Computed values

With r²SCAN+SOC, we obtain for Pt(Au) (5-fold site) in strontium gold tin germanide (Sr₂Au₃Sn₄Ge) (space group #21) (1 in 9) (remark: doubtful: it includes the strain energy of another functional's geometry) a substitution energy of -0.76 eV.
Calculations on the (100) surface of LiSrBi (space group P4/nmm) (7.2 Å film) with PBEsol+D3(BJ) yield an electron affinity of 2.55 eV.
With SCAN+rVV10, we obtain for an atomically thin sheet of platinum(IV) sulfide (space group #61) (2 layers) a calculated direct gap Eg,dir of 2.020 eV.
With SOGGA, we obtain for TiRuO3 (space group P21/m) (remark: doubtful: it includes the strain energy of another functional's geometry) a formation energy from the elements of -1.84 eV atom⁻¹.
Calculations on a neutral Ca vacancy in Ca2CrPO7 (space group Cm) (33-atom cell) with r²SCAN+rVV10 yield a total magnetization of the cell of 1 μ_B and a maximum site-projected spin moment of 0.672 μ_B.
With HSE06, we obtain for magnesium rhodium silicide (Mg₂RhSi) (space group #194) (remark: doubtful) a N(E) within ~0.4 eV of EF of 0.168 states/eV per atom.
Calculations on intermetallic Ca₃MgIn (001) (space group #63) (5.4 Å film) with PET-OMAD-S (machine-learned potential) yield a surface energy of 0.51 J/m^2.
Calculations on chromium hafnium vanadium nitride (Cr₂HfVN₄) (space group #160) with PET-OMat-S (machine-learned potential) yield a bulk modulus of 202 GPa.
Calculations on a film, in (110) orientation, of intermetallic LaSc₂Al₃ (about 12 Å thick (on the ordered crystal's own axes), with Zn for the outermost Al) with PBEsol yield an E_vac − EF of 3.41 eV.
With r2SCAN, we obtain for Pb(Nb) in C15 NbCr₂ (space group #227) (1 in 8) a N(E) within ~0.4 eV of EF of 0.883 states/eV per atom.
With PBEsol, we obtain for K(Ba) (next to 2 Ag and 10 Ga) in intermetallic Ba₂AgGa₃ (space group #69) (1 in 8) a substitution energy of 1.38 eV.
With r2SCAN, we obtain for intermetallic NbPd₂Al₃ (101) (space group #123) (5.6 Å film) a mean NN distance of 2.558 Å, a film thickness (nucleus to nucleus) of 4.752 Å and a shortest interatomic contact of 2.472 Å.
Calculations on intermetallic RuNi₄Ag₃ (space group #1) with PBEsol+DMFT yield a maximum dynamically screened moment of a d shell in the paramagnetic state of 0.534 μ_B, a maximum instantaneous local moment of a d shell of 1.638 μ_B and a quasiparticle mass enhancement 1/Z of 2.173.
With LDA, we obtain for neutral Ta(Ti) in titanium tantalum silicide (TiTaSi) (space group #157) (27-atom cell) a N(E) within ~0.4 eV of EF of 0.805 states/eV per atom.
Calculations on the (110) surface of TiTaNbRh (space group P4mm) (4.5 Å film) with PBEsol yield a surface energy of 2.39 J/m^2.
Calculations on intermetallic LaAu₄AgGa₂ (space group #166) with PET-OMAD-S (machine-learned potential) yield a minimum optical phonon frequency ω_min at the Γ point (imaginary modes negative) of 44.64 1/cm.
With LDA, we obtain for Mg₂NiS₂O₂ (space group #65) a total magnetic moment per atom of 0.06 μ_B/atom.
Calculations on intermetallic RuCo₄Al₅ (101) (space group #123) (11.2 Å film) with r²SCAN+rVV10 yield an E_vac − EF of 4.12 eV.
With PBEsol, we obtain for In(Ti) in C15 TiCo₂ (space group #227) (1 in 8) a substitution energy of 1.14 eV.
With r2SCAN, we obtain for Ta substituting for Ca in CaPd2Ga3 (space group P6/mmm) (1 in 6) a N(E) within ~0.4 eV of EF of 0.376 states/eV per atom.
Calculations on nickel(II) selenide (space group #176) with LDA yield a calculated band gap of 0.00 eV.
With PBEsol, we obtain for neutral V(W) (site 2 of 3) in titanium tungsten aluminum carbide (Ti₃W₃Al₂C₄) (space group #156) (48-atom cell, from the pure elements) a formation energy of 0.72 eV.
With r2SCAN, we obtain for intermetallic Ba₄PtAg₂ (110) (space group #12) (13.5 Å film) a N(E) within ~0.2 eV of EF of 0.618 states/eV per atom.
Calculations on neutral V(S) (site 1 of 4) in titanium tin sulfide (TiSnS₄) (space group #164) (36-atom cell, from the pure elements) with r²SCAN+D3(BJ) yield a formation energy of 1.98 eV.